First-principles data

Al1 Be4 Cu1 O6 [R-3m, #166]; r²SCAN+U; mass density 3.94 g/cm^3; decomposition energy ΔE_d (compound minus competing phases) 6 meV atom⁻¹
Au1 Ba2 P1 [Cmcm, #63]; r²SCAN+rVV10; mass density 6.93 g/cm^3; decomposition energy ΔE_d (compound minus competing phases) 49 meV atom⁻¹; cohesion energy 3.99 eV atom⁻¹
H8 Hf3 [R-3m, #166]; r2SCAN; mass density 10.82 g/cm^3; decomposition energy ΔE_d (compound minus competing phases) 25 meV atom⁻¹; cohesion energy 3.87 eV atom⁻¹; DOS at the Fermi level 0.23 per eV per atom
Cs3 Cu1 O3 [P21/c, #14]; r²SCAN+U; mass density 5.35 g/cm^3; decomposition energy ΔE_d (compound minus competing phases) 58 meV atom⁻¹